Computed values

a-Si:H with 10 at.% H (H$_{12}$Si$_{108}$ model), reaction Si-Si + H2S → Si-SH + H-Si of one molecule with one Si-Si bond, reaction at the bond whose TS lies lowest of those examined by rev-vdW-DF2 on r2SCAN+rVV10 geometries (remark: barely checked against measurements; a learned potential made the glass; probably about 0.2 eV too low, to judge by coupled cluster on molecules) => barrier to reaction from the molecule's energetically most favourable state beside the bond 0.65 eV
SiO$_{2}$(101) (α-cristobalite, 4.9 F/nm²), etch step (*O)2SiF2 + HF(g) + NH3(g) → (*O)SiF3 + *OH + NH3(g) (HF breaking the Si-O back bond, with NH3 as the proton's relay; once the site has reacted with 1 HF), supercell cross-section 1.63 nm² by HSE06-D3(BJ)//r2SCAN+rVV10 with a ωB97M-V cluster correction (remark: r2SCAN+rVV10 missed its lab check on barriers; a barrierless path may exist; a higher saddle may lie on the way; the saddle covers only a later part of the step) => activation barrier with respect to the path's initial configuration 0.17 eV, E$_{TS}$ (relative to separated reactants) -0.89 eV, overall activation barrier including desorption (largest uphill energy difference from any state to a later one) 0.79 eV
hydroxyl-terminated hexagonal La$_{2}$O$_{3}$(0001) with a surface OH density of 10.0 nm⁻², reaction O-H* + WF6 → O-WF5* + HF (first ligand exchange), periodic surface cell, 1.20 nm² by HSE06-D3(BJ)//r2SCAN+rVV10 (remark: r2SCAN+rVV10 missed its lab check on barriers; a higher saddle may lie on the way; a more strongly bound state lies off this path; other bonds change too) => forward reaction barrier from the adsorbed state 1.07 eV
β-ZrF$_{4}$(100) with one extra ZrF$_{4}$ unit, ligand transfer F* + SiCl4 → Cl* + SiFCl3, which hands Cl to the added Zr atom (originally bonded to 6 F; already with 1 Cl in place of as many F), 1.54 nm^2 surface supercell by rev-vdW-DF2//r2SCAN+rVV10 (remark: r2SCAN+rVV10 missed its lab check on barriers) => intrinsic barrier from the adsorbed state 0.67 eV, E$_{TS}$ relative to the separated reactants 0.29 eV, activation energy of the reverse reaction, measured from the adsorbed products 0.71 eV, maximum energy climb along the path through desorption, from any state to a later one 0.67 eV
hydrogen-passivated Si$_{0.5}$Ge$_{0.5}$(100)-2×1 surface with a single H bonded to every dimer atom, etch step (*Ge)2(*SiH)Ge• + CHF3(g) → (*Ge)2(*SiH)GeF + CHF2(g) (the dangling bond taking F from CHF3), supercell cross-section 1.22 nm² by RPBE//r2SCAN+rVV10 (remark: r2SCAN+rVV10 missed its lab check on barriers; one random arrangement of the alloy; semilocal DFT tends to lower or remove radicals' barriers) => ΔE‡ relative to the adsorbed reactants 1.21 eV, E$_{TS}$ (relative to separated reactants) 1.36 eV, activation energy of the reverse reaction starting from the adsorbed products 0.56 eV, overall activation barrier including desorption (largest uphill energy difference from any state to a later one) 1.36 eV
clean GaP(110) slab, reaction PH2C(CH3)3(g) → PHC(CH3)3* + H* (dissociative adsorption; PHC(CH3)3 goes to the Ga atom and H to the P atom) at two bonded surface atoms (bare Ga and bare P), slab area 1.25 nm² per cell by HSE06-D3(BJ)//r2SCAN+rVV10 (remark: r2SCAN+rVV10 missed its lab check on barriers) => barrier height ΔE‡ referenced to the adsorbed reactant state 1.40 eV, energy of the transition state with respect to the infinitely separated reactants -0.08 eV, reverse activation barrier E$_{a}$,r 1.04 eV
La$_{2}$Si$_{2}$O$_{7}$ in the amorphous state, reaction Si-O + NH3 → Si-NH2 + H-O of one molecule with one Si-O bond, breaking one 1.64 Å bond picked to give a low-energy product, where the target Si has 4 bonds to O and the outgoing O has 1 to Si and 2 to La, the breaking one meeting the others at 86° and 165° by r2SCAN+rVV10 (remark: barely checked against measurements; a learned potential made the glass; other bonds change too; probably about 0.2 eV too low, to judge by coupled cluster on molecules; the search is unsure in glasses with a metal; includes the molecule's move from another atom, where it may react more easily) => barrier to reaction from the molecule's energetically most favourable state beside the bond 2.80 eV
otherwise clean AlN(10$\bar{1}$0) surface, reaction H2O(g) + Cl* → OH* + HCl(g) (exchange with a surface group; the molecule's H atom bonds to the surface group's Cl atom, and the rest of the molecule stays on the surface) at a surface Al atom, with an H-terminated N neighbour, 1.23 nm² supercell by RPBE//r2SCAN+rVV10 (remark: not checked against measurements; a barrierless path may exist; the saddle may be that of another motion) => forward reaction barrier from the adsorbed state 0.23 eV, TS energy vs. separated reactants 0.55 eV, reverse reaction barrier relative to the adsorbed product state 0.27 eV, overall barrier height, largest energy difference between any state and a later, higher one, counting desorption 0.61 eV
chlorine-passivated Si(100)-2×1 surface with one chlorine atom on each dimer atom, etch step (*Si)2(*SiCl)SiCl + HCl(g) → (*Si)2SiCl2 + *SiHCl (HCl breaking the Si-Si dimer bond; doped with As; As in place of a subsurface Si, two bonds from the site), supercell cross-section 1.18 nm² by RPBE//r2SCAN+rVV10 (remark: r2SCAN+rVV10 missed its lab check on barriers; a lower path may exist; a state is metallic, and so sensitive to the k-mesh; for very heavy doping, and the dopant's effect is uncertain by about 0.1 eV) => ΔE‡ relative to the adsorbed reactants 2.27 eV, E$_{TS}$ (relative to separated reactants) 2.32 eV, backward barrier 1.41 eV, overall energy barrier (largest rise from any state to a later one) 2.32 eV
clean GaAs(001) with the β2(2×4) reconstruction, reaction PH2C(CH3)3(g) → PHC(CH3)3* + H* (dissociative adsorption) at the two atoms of one dimer (bare As and bare As), topmost dimer, cell area 2.55 nm² by ωB97M-V//r2SCAN+rVV10 (remark: r2SCAN+rVV10 missed its lab check on barriers; the adsorbed state is at another site) => forward reaction barrier from the adsorbed state 2.05 eV
2×1-reconstructed clean Ge(001), reaction BH3(g) → BH2* + H* (dissociative adsorption; BH2 goes to the Ge atom and H to the Sn atom) at neighbouring atoms of two dimers in one row (bare Ge and bare Sn), periodic surface cell, 2.56 nm² by rev-vdW-DF2//r2SCAN+rVV10 (remark: r2SCAN+rVV10 missed its lab check on barriers) => forward reaction barrier from the adsorbed state 0.88 eV, TS energy vs. separated reactants -0.30 eV
Cl-passivated Ge(001)-(2×1), reaction GeCl2(g) + Cl* → GeCl3* (insertion in a surface bond) at a surface Ge atom, periodic surface cell, 2.56 nm² by rev-vdW-DF2//r2SCAN+rVV10 (remark: not checked against measurements) => forward reaction barrier from the adsorbed state 0.53 eV, TS energy vs. separated reactants 0.24 eV, reverse activation barrier E$_{a}$(rev) 0.72 eV, overall energy barrier (largest rise from any state to a later one) 0.53 eV